First-principles data

crystal & space group & case & theory & remark & result \\
\hline
Mo$_3$NNi$_2$ & P4$_1$32 & point defect S$_{N}$, 1 in 4 & DFT-HSE06 & - & density of states N(E) averaged over approximately E$_F$ ± 0.4 eV 0.431 states/eV per atom \\
AuCu2Zn & P4/mmm & neutral Cu vacancy, 32-atom cell, from the pure elements & DFT (LDA) & doubtful: it includes the strain energy of another functional's geometry & E$_f$ 1.2 eV \\